compound  symmetry  case  method  remark  γ$_{surf}$ [J/m²]
intermetallic NiSn  P6$_3$/mmc  (11$\bar{2}$0) surface plane, 13.7 Å film  SevenNet-l3i5 (machine-learned potential)  -  1.02
intermetallic VPd$_2$Cu  P4/mmm  (110) surface plane, 5.8 Å film  LDA  doubtful: it includes the strain energy of another functional's geometry  2.46
Zr2MoB6  P6/mmm  (10-10) surface, 18.6 Å film  LDA  doubtful: it includes the strain energy of another functional's geometry  3.24
intermetallic Mg$_3$Ga$_2$Al  Ibam  (010) surface plane, 21.3 Å film  PET-OMat-S (machine-learned potential)  -  0.56
magnesium beryllium zinc sulfide MgBe$_2$Zn$_2$S$_5$  R3m  (11$\bar{2}$0) surface plane, 7.3 Å film  SCAN+rVV10  doubtful: it includes the strain energy of another functional's geometry  0.58
titanium tin bismuth nitride Ti$_4$SnBiN$_2$  P$\bar{6}$m2  (11$\bar{2}$0) surface plane, 6.4 Å film  MACE-MPA-0 (machine-learned potential)  -  1.27
D019 Ni$_3$Al  -  (10$\bar{1}$0) surface plane, 8.7 Å film  MACE-MPA-0 (machine-learned potential)  -  2.19
Pb$_3$Sn$_3$SeTe$_5$  P2/m  (110) surface plane, 7.7 Å film  r²SCAN  -  0.28